Computed values

| formula | space group | functional | calculated band gap [eV] |
|---|---|---|---|
| ScCsO2 | I-42d | GW (G0W0 from r2SCAN) | 6.0 |